Simulation summary

1. MgCdZnSe3 in Cm, neutral Zn vacancy, 36-atom cell: DFT-LDA (remark: doubtful: the moment doesn't fit the electron count, so bands are partly filled on this k-mesh) net spin magnetic moment per cell 1.554 μ_B, largest local magnetic moment (spin contribution) 0.289 μ_B
2. platinum ditelluride in P-3m1, titanium substituting for platinum, x_Ti = 16.7%: HSE12 (remark: doubtful: the run may have ended in a false, metastable or unconverged electronic or spin state) net spin magnetic moment per cell 0.001 μ_B, largest local magnetic moment (spin contribution) 0.018 μ_B
3. ordered MgS<sub>0.5</sub>Se<sub>0.5</sub> in I-42d, iodine substituting for sulfur, x_I = 25%: rVV10 net spin magnetic moment per cell 0.958 μ_B, largest local magnetic moment (spin contribution) 0.030 μ_B
4. trigonal Na3InCl6 in P-31c, S substituting for Cl, 1 in 24: r²SCAN net spin magnetic moment per cell 1 μ_B, largest local magnetic moment (spin contribution) 0.701 μ_B